Calculated properties

| compound | space group | system | method | remark | substitution energy E_sub [eV] |
|---|---|---|---|---|---|
| manganese chromium titanium selenide MnCr2TiSe6 | R3 | Zn_{Cr} defect (site 1 of 2), sublattice concentration 1/6 | DFT-r2SCAN | - | 1.1 |
| Sc6SnSe5 | C2/m | Ta substituting for Sc (site 1 of 2), 1 in 24 | PET-OMat-S (machine-learned potential) | - | 3.4 |
| ordered TiPtGe0.25Si0.75 | I-42m | Sb_{Si} defect (site 2 of 2), sublattice concentration 1/6 | LAK | doubtful: it includes the strain energy of another functional's geometry | 1.4 |
| PtZn3 | Pmmn | Pd substituting for Pt, 1 in 8 | DFT-HSE06 | - | 0.2 |
| Sn5Ge7 | P3 | As substituting for Ge (next to 4 Sn), 1 in 21 | r²SCAN+rVV10 | - | 0.0 |
| Nb4O5 | P42/nmc | Mg substituting for Nb, 1 in 16 | DFT-HSE06 | doubtful: it includes the strain energy of another functional's geometry | 0.4 |
| niobium molybdenum oxide Nb2Mo2O11 | R-3m | W_{Mo} defect, sublattice concentration 1/4 | DFT (LDA) | doubtful: it includes the strain energy of another functional's geometry | -0.1 |
| ordered In0.75Al0.25P0.75As0.25 | R3m | Se_{As} defect (next to 4 In), sublattice concentration 1/6 | PET-MAD-S 1.6+D3(BJ) (machine-learned potential) | - | -0.5 |